Computed values

We ran DFT-PBEsol on Mg2Zn2SnGe3O12 (space group R3) (remark: doubtful: it includes the strain energy of another functional's geometry) and found that its alloy formation enthalpy from the R3 parent compounds MgZnSn2O6 and MgZnGe2O6 is 15.05 meV/atom.